First-principles data

## methylated a-SiO$_2$ slab modeling SiOCH, bearing 2.8 Si-CH$_3$ groups and 1.4 OH groups per nm², butylsilane adsorbed, 1.45 nm² cell
transition-state theory on rev-vdW-DF2//r2SCAN+rVV10 results
remark: not checked against measurements; one patch of a glass that a learned potential made; the slab may have a lower form
log10 of the rate constant of molecular desorption in s⁻¹ (150 °C): 12.0

## TiN(111) covered by a complete O layer continuing the N sublattice, with H on one third of the O atoms, inhibitor layer of butylphosphonic acid (bound by BuPO3H2 → BuPO3H2*), 1.62 nm² cell, 0.6 molecules per nm²
transition-state theory on rev-vdW-DF2//r2SCAN+rVV10 results
remark: r2SCAN+rVV10 missed its lab check on layers' densities and losses
log10 of the rate constant of molecular desorption in s⁻¹ (150 °C): 2.8
log10 of the rate constant of molecular desorption in s⁻¹ (250 °C): 6.1
log10 of the rate constant of molecular desorption in s⁻¹ (350 °C): 8.3
log10 of the rate constant of molecular desorption in s⁻¹ (450 °C): 9.8